Simulation summary

RbIF6 (space group R-3m) by GGA-PBEsol → lowest zone-center optical phonon frequency (negative if imaginary) -38.37 cm^-1, optical absorption threshold at 10 per micron 3.981 eV, optical reflectivity at a wavelength of 589 nm 8.087 %, n at 589 nm 1.795, optical constant k at λ = 589 nm 0.000, n at 193 nm 1.660
SrLaInO4 (space group I4mm) by WC → lowest zone-center optical phonon frequency (negative if imaginary) -106.8 cm^-1
Au2HgGeS3Se (space group Cm) by PET-OMAD-S (machine-learned potential) → lowest zone-center optical phonon frequency (negative if imaginary) 29.96 cm^-1
Cs3ReO4 (space group Imm2) by GGA-PBEsol → lowest zone-center optical phonon frequency (negative if imaginary) 23.14 cm^-1, mean clamped-ion dielectric constant 3.615, long-wavelength index of refraction (isotropic average) 1.901
TlGaSeTe (space group R3m) by r2SCAN+D3(BJ) → lowest zone-center optical phonon frequency (negative if imaginary) 15.24 cm^-1
InGaSe2 (space group P4/mmm) by optPBE-vdW → lowest zone-center optical phonon frequency (negative if imaginary) 46.29 cm^-1
CsRbBrI (space group P4/mmm) by PET-OMAD-S (machine-learned potential) → lowest zone-center optical phonon frequency (negative if imaginary) 25.45 cm^-1
WNb3C2N2 (space group P3m1) by SevenNet-l3i5 (machine-learned potential) → lowest zone-center optical phonon frequency (negative if imaginary) 89.93 cm^-1
C7H3F2N (space group P2_1/m), at p = 2 GPa by PET-OMAD-S+D3(BJ) (machine-learned potential) → lowest zone-center optical phonon frequency (negative if imaginary) 40.91 cm^-1
Zn2Sn2Se3Te (space group P4mm) by PET-OMAD-S (machine-learned potential) → lowest zone-center optical phonon frequency (negative if imaginary) -95.19 cm^-1
W7Ni (space group Im-3m) by PET-OMat-S (machine-learned potential) → lowest zone-center optical phonon frequency (negative if imaginary) 36.02 cm^-1
C3H5N3O8 (space group Cmc2_1), at p = 8 GPa by r2SCAN+D3(BJ) → lowest zone-center optical phonon frequency (negative if imaginary) 41.50 cm^-1
InZr4SnN4 (space group Cm) by PET-OMAD-S (machine-learned potential) → lowest zone-center optical phonon frequency (negative if imaginary) 56.99 cm^-1
CaPt2GaSi (space group P4/nmm) by MACE-MPA-0 (machine-learned potential) → lowest zone-center optical phonon frequency (negative if imaginary) 44.78 cm^-1
Ni7Si (space group P-6m2) by DFT-LDA → lowest zone-center optical phonon frequency (negative if imaginary) 94.54 cm^-1
In4NP2As (space group Pm) by r2SCAN meta-GGA → lowest zone-center optical phonon frequency (negative if imaginary) 47.60 cm^-1